We ran DFT-HSE06 on Mn(B) in BN (space group F4̄3m, No. 216) (charge 0, spin 2, about D2d symmetry, nucleus: Mn with 4 N at 1.81 to 1.82 Å, part of the defect and with the most spin) (remark: transition-metal guests' couplings missed their lab check; the ground state is unsure; the orbital term is left out, and may be large) and found that its smallest-magnitude principal value of the ⁵⁵Mn hyperfine tensor is -53.3 MHz, its manganese-55 hyperfine tensor eigenvalue with the second-largest absolute value is -85.8 MHz, its A(⁵⁵Mn) principal value of largest magnitude is -85.8 MHz and its core-polarization contribution to the ⁵⁵Mn isotropic hyperfine constant is -207 MHz.

When Mn(Al) in wurtzite AlN (charge -1, spin 5/2, about C3v symmetry, nucleus: Mn with 4 N at 2.06 to 2.08 Å, part of the defect and with the most spin) is calculated with DFT-HSE06 (remark: transition-metal guests' couplings missed their lab check; the orbital term is left out, and may be large), the smallest-magnitude principal value of the ⁵⁵Mn hyperfine tensor is -107 MHz, the manganese-55 hyperfine tensor eigenvalue with the second-largest absolute value is -107 MHz, the A(⁵⁵Mn) principal value of largest magnitude is -107 MHz and the core-polarization contribution to the ⁵⁵Mn isotropic hyperfine constant is -222 MHz.